Simulation summary

subsurface interstitial C under the Mo(110) surface, 1.8 C atoms/nm², most stable site 2.15 to 4.3 Å deep by rev-vdW-DF2 (remark: this method missed its lab check on pure metals) => absorption energy (C taken from gaseous CH4 minus 2 H2, negative if exothermic) 2.25 eV, energy relative to C on the surface 1.18 eV
subsurface interstitial C under the Ru(0001) surface, 1.7 C atoms/nm², most stable site up to 2.15 Å deep by rev-vdW-DF2 (remark: this method missed its lab check on pure metals) => absorption energy (C taken from gaseous CH4 minus 2 H2, negative if exothermic) 2.31 eV, energy relative to C on the surface 1.18 eV
H absorbed interstitially just under the (100) surface of Rh, H: 1.7 at./nm², strongest-binding site ≤ 2.15 Å deep by rev-vdW-DF2 (remark: this method missed its lab check on pure metals) => absorption energy (H taken from gaseous ½ H2, negative if exothermic) 0.37 eV, energy relative to H on the surface 0.90 eV
O absorbed interstitially just under the (110) surface of Cu, O: 1.8 at./nm², strongest-binding site ≤ 2.15 Å deep by rev-vdW-DF2 (remark: this method missed its lab check on pure metals) => absorption energy (O taken from gaseous H2O minus H2, negative if exothermic) 2.13 eV, energy relative to O on the surface 1.48 eV
subsurface H_i beneath Ni/Si-terminated NiSi(010), axes b < a < c, 1.7 H atoms/nm², most stable site up to 2.15 Å deep by r²SCAN+rVV10 on rescaled rev-vdW-DF2 geometries (remark: the same calculation in rev-vdW-DF2 missed its lab check on pure metals) => absorption energy (H taken from gaseous ½ H2, negative if exothermic) 0.78 eV, energy relative to H on the surface 1.29 eV
interstitial P in the subsurface of Si-terminated tetragonal MoSi₂(112), P areal density 1.2 nm⁻², energetically preferred site between 2.15 and 4.3 Å deep by rev-vdW-DF2 (remark: this method missed its lab check on pure metals; metastable, as a structure with a displaced host atom lies over 1 eV lower) => absorption energy (P taken from gaseous PH3 minus 3/2 H2, negative if exothermic) 4.65 eV, energy relative to P on the surface 5.72 eV
subsurface N interstitial at the Si-terminated NiSi₂(111) surface, N areal density 2.0 nm⁻², energetically preferred site between 2.58 and 5.16 Å deep by r²SCAN+rVV10 on rescaled rev-vdW-DF2 geometries (remark: the same calculation in rev-vdW-DF2 missed its lab check on pure metals; a whole plane shifted sideways, so it may depend on the slab's size) => absorption energy (N taken from gaseous NH3 minus 3/2 H2, negative if exothermic) 2.51 eV, energy relative to N on the surface 0.87 eV
subsurface interstitial N in stepped Ir(211), N: 1.4 at./nm², strongest-binding site ≤ 2.15 Å deep by BEEF-vdW on rescaled rev-vdW-DF2 geometries (remark: the same calculation in rev-vdW-DF2 missed its lab check on pure metals) => absorption energy (N taken from gaseous NH3 minus 3/2 H2, negative if exothermic) 2.53 eV, energy relative to N on the surface 2.19 eV